Calculations on interstitial H in non-crystalline Sn-Zn oxide of metal ratio Sn:Zn = 2:1 (site-averaged) with HSE06 (relaxed in HSE06) (remark: a learned potential made the glass; probably too shallow; leaves out levels buried in the valence band, so may be too shallow) yield an EKS − E_CBM for the occupied H level, q = -1 of -1.84 eV.